DFT results

r2SCAN+D3(BJ)+SOC gives Ta5Ti3 in Im-3m a density of states N(E) averaged over approximately E_F ± 0.2 eV of 1.625 states/eV per atom.
N12 predicts that NiTi2Te4 in #12 has a density of states N(E) averaged over approximately E_F ± 0.2 eV of 0.573 states/eV per atom.
DFT-PBEsol predicts that Sc2InO in #166 has a density of states N(E) averaged over approximately E_F ± 0.2 eV of 0.294 states/eV per atom, a ⟨v_F⟩ of 5.066 10⁵ m/s, a Voigt–Reuss–Hill shear modulus of 71.20 GPa, a polycrystalline Young's modulus (Hill) of 175.3 GPa, a c11 of 209.6 GPa and a c12 of 53.70 GPa.
DFT (LDA) gives CoNiP in #129 (remark: doubtful: the average over energy may be far from the value at the Fermi level itself, and can even change the other way) a density of states N(E) averaged over approximately E_F ± 0.2 eV of 0.214 states/eV per atom.
LAK predicts that Sc4PdAg2Ga in #166 has a density of states N(E) averaged over approximately E_F ± 0.2 eV of 0.698 states/eV per atom.
DFT (LDA) predicts that TiVS4 in #164 (on the lattice of HfVS4) has a density of states N(E) averaged over approximately E_F ± 0.2 eV of 0.425 states/eV per atom, an electron spin polarization in an energy window around E_F of 23.78 %, a maximum spin magnetic moment on a single atom of 0.770 Bohr magnetons, a magneto-crystalline anisotropy energy per atom (positive values indicate an easy axis) of 0.000 meV per atom, a MAE density (easy axis if positive) of 0.000 MJ/m³ and an orbital contribution to the magnetic moment of the most magnetic element of -0.008 Bohr magnetons.
HISS predicts that CaIrGeSn in #36 (at 2 GPa) has a density of states N(E) averaged over approximately E_F ± 0.2 eV of 0.258 states/eV per atom.
vdW-DF2 predicts that Hf2InC MAX phase in P63/mmc has a density of states N(E) averaged over approximately E_F ± 0.2 eV of 0.255 states/eV per atom.
HISS predicts that Hf2ZrTi3Sn3 in #38 has a density of states N(E) averaged over approximately E_F ± 0.2 eV of 0.443 states/eV per atom.
DFT-HSE06 predicts that Sr2Pd4ZnGe3 in #115 (on the lattice of Sr2Pd4ZnSi3) has a density of states N(E) averaged over approximately E_F ± 0.2 eV of 0.399 states/eV per atom.
DFT-HSE06 predicts that Pt2Te3 in #166 has a density of states N(E) averaged over approximately E_F ± 0.2 eV of 0.219 states/eV per atom.
DFT-r2SCAN predicts that BaZnSb2 in #129 (+2.4% biaxial strain in the (001) plane, other dimensions held) (remark: doubtful) has a density of states N(E) averaged over approximately E_F ± 0.2 eV of 0.120 states/eV per atom.
DFT-HSE06 gives Lu3PdNi2 in #123 (-2% biaxial strain in the (100) plane) a density of states N(E) averaged over approximately E_F ± 0.2 eV of 0.459 states/eV per atom, a strain energy per atom of 9.248 meV per atom and a mean biaxial stress (tension positive) of -4.258 GPa.
DFT-HSE06 predicts that La2MnIr3P4 in P-4m2 has a density of states N(E) averaged over approximately E_F ± 0.2 eV of 0.279 states/eV per atom.
LDA (VWN) predicts that FeCoGa in #194 has a density of states N(E) averaged over approximately E_F ± 0.2 eV of 0.805 states/eV per atom, an electron spin polarization in an energy window around E_F of -40.48 % and a maximum spin magnetic moment on a single atom of 2.322 Bohr magnetons.
DFT-r2SCAN gives ScCoZn in #74 (-2% biaxial strain in the (100) plane) a density of states N(E) averaged over approximately E_F ± 0.2 eV of 0.695 states/eV per atom, a strain energy per atom of 8.211 meV per atom and a mean biaxial stress (tension positive) of -4.402 GPa.
optB88-vdW gives Ta3PdAu2 in #123 a density of states N(E) averaged over approximately E_F ± 0.2 eV of 0.666 states/eV per atom.
DFT-HSE06 gives Sc4Ir2Zn in #166 a density of states N(E) averaged over approximately E_F ± 0.2 eV of 0.525 states/eV per atom.
LAK gives Mo3P2 in #127 a density of states N(E) averaged over approximately E_F ± 0.2 eV of 0.711 states/eV per atom.
DFT-r2SCAN predicts that Lu2BiO2 in #139 has a density of states N(E) averaged over approximately E_F ± 0.2 eV of 0.108 states/eV per atom, a Voigt–Reuss–Hill shear modulus of 37.14 GPa, a polycrystalline Young's modulus (Hill) of 96.60 GPa, a c11 of 157.0 GPa, a c12 of 78.98 GPa and a c13 of 34.94 GPa.
WC gives MgSc3Rh3Zn2 in #38 a density of states N(E) averaged over approximately E_F ± 0.2 eV of 0.619 states/eV per atom.
DFT-r2SCAN predicts that Zr2AgAuCd4 in #38 (on the lattice of Zr2AgAuZn4) has a density of states N(E) averaged over approximately E_F ± 0.2 eV of 0.439 states/eV per atom.
DFT-PBEsol gives ZrNbC2 in #187 (at 5 GPa) a density of states N(E) averaged over approximately E_F ± 0.2 eV of 0.487 states/eV per atom and a ⟨v_F⟩ of 4.614 10⁵ m/s.
DFT-PBEsol gives HfZr4Zn in P4/mmm (+1.5% biaxial strain in the (100) plane) a density of states N(E) averaged over approximately E_F ± 0.2 eV of 1.206 states/eV per atom, a strain energy per atom of 4.166 meV per atom and a mean biaxial stress (tension positive) of 2.271 GPa.
DFT-r2SCAN gives Ag4TeS5 in #87 (at 2.5 GPa) a density of states N(E) averaged over approximately E_F ± 0.2 eV of 0.447 states/eV per atom.
DFT-r2SCAN predicts that SrCu2O3 in Cmmm has a density of states N(E) averaged over approximately E_F ± 0.2 eV of 0.305 states/eV per atom.
BEEF-vdW gives ZnSc2CSn in #123 a density of states N(E) averaged over approximately E_F ± 0.2 eV of 0.208 states/eV per atom, a Voigt–Reuss–Hill shear modulus of 68.49 GPa, a polycrystalline Young's modulus (Hill) of 166.0 GPa, a c11 of 196.1 GPa, a c12 of 34.04 GPa and a c13 of 60.05 GPa.
MS1 gives Pd2CoIn in #123 a density of states N(E) averaged over approximately E_F ± 0.2 eV of 0.371 states/eV per atom, a ⟨v_F⟩ of 4.932 10⁵ m/s, an electron spin polarization in an energy window around E_F of -43.25 % and a maximum spin magnetic moment on a single atom of 1.903 Bohr magnetons.
r2SCAN+rVV10 gives TaVSSe3 in #156 a density of states N(E) averaged over approximately E_F ± 0.2 eV of 0.548 states/eV per atom, an electron spin polarization in an energy window around E_F of 46.73 % and a maximum spin magnetic moment on a single atom of 1.385 Bohr magnetons.
DFT (LDA) gives NbV4Rh in #216 (+3% uniaxial strain along [001], other dimensions held) a density of states N(E) averaged over approximately E_F ± 0.2 eV of 1.275 states/eV per atom, a strain energy per atom of 11.13 meV per atom and an axial stress under uniaxial loading (tensile positive) of 8.457 GPa.
HLE17 gives Pt2Sn in P63/mmc a density of states N(E) averaged over approximately E_F ± 0.2 eV of 0.412 states/eV per atom.
DFT-PBEsol gives Cs2VBr4I2 in #139 (remark: doubtful: the cells may be in different spin or electronic states, so their differences needn't come from the stated change) a density of states N(E) averaged over approximately E_F ± 0.2 eV of 0.762 states/eV per atom.